DFT results

- TaCo<sub>2</sub>P<sub>2</sub> [No. 164]: PBEsol+DMFT largest lasting moment of a d shell in the paramagnet 0.102 μB, largest instantaneous moment of a d shell 1.353 μB, mass enhancement of the quasiparticles 1.205